Ca2Bi2Se5 in P-3m1, Li on Ca's site, in the growth that favours it most
functional: r²SCAN+rVV10 with HSE06 band edges
charge-state 0 formation energy (E<sub>F</sub> at the VB maximum): 0.50 eV
charge-state -1 formation energy (E<sub>F</sub> at the VB maximum): 0.51 eV